DFT results

magnesium metastannate (MgSnO₃) in R3c, no. 161 / DFT (PBEsol) / energy relative to the R3̄ ordering with 25% unlike pairs: 0.095 meV/atom